{"formula": "InGaPSb", "sg": "R3m", "case": "+1.5% [11-20] uniaxial strain", "xc": "DFT (r2SCAN)", "energy relative to the unstrained cell [meV/atom]": 1.383, "uniaxial stress, positive in tension [GPa]": 1.107}
{"formula": "Ca2NbN3", "sg": "C2/c", "case": "-1% biaxial strain in the (010) plane", "xc": "SevenNet-l3i5+D3(BJ) (machine-learned potential)", "energy relative to the unstrained cell [meV/atom]": 1.479, "mean in-plane stress, positive in tension [GPa]": -1.544}